| Crystal | Symmetry | Functional | Remark | Result |
|---|---|---|---|---|
| Hf3Ta2Ge3 | P6_3/mcm | r2SCAN+rVV10 | - | density 12.98 g/cm³; energy above competing phases 16 meV/atom; cohesive energy 6.81 eV/atom; states at Fermi level 0.51 per eV per atom |
| Al3Nb in contact with ZrO2 | - | DFT-r2SCAN | a learned potential made the glass | work function of the parted electrode 4.20 eV; unrelaxed work of separation 1.96 J/m² |
| V(100)/LaMg2(100) interface | - | r2SCAN+rVV10 | - | work of separation 2.37 J/m²; shortest distance across 2.60 Å; contact potential 1.06 eV |
| Na4OI2(001)/SnO2(100) interface, lattice match 3 | - | r2SCAN+rVV10 | - | work of separation 0.588 J/m²; shortest distance across 2.31 Å; interface dipole -1.53 eV |
| FeAl6(100)/rhombohedral MoS2(0001), lattice match 2 | - | r2SCAN+rVV10 with HSE06 band edges | this method failed a lab check: a barrier's change between two metals on one substrate | electron barrier 0.353 eV; hole barrier 1.06 eV |
| Tl/In2AsP(001) Schottky junction | - | r2SCAN with HSE06 band edges | this method failed a lab check: a barrier's change between two contacts on one III–V crystal; this method failed a lab check: a barrier's change between two nitrides or other such compounds on Si or Ge | electron barrier 0.138 eV; hole barrier 0.613 eV |
| monolayer PtS2 on Rh(100) | - | r2SCAN+rVV10 with HSE06 band edges | the sheet didn't stay whole; this method failed a lab check: a barrier's change between two contacts, against spectra | electron barrier 1.24 eV; hole barrier 1.41 eV |
| TiSi2(021) (Cmcm)/YAlO3(100) interface, lattice match 2 | - | r2SCAN+rVV10 | - | shortest distance across 1.73 Å; interface dipole 1.28 eV |